Calculated properties

With r2SCAN+rVV10, we obtain for trigonal La₄S₂Br₃ (P3̄m1, trigonal) a formation energy of -2.15 eV/atom. Calculations on tetragonal InZn₂NaTe₄ (I4̄2m, tetragonal) with r2SCAN+rVV10 yield a formation energy of -0.57 eV/atom.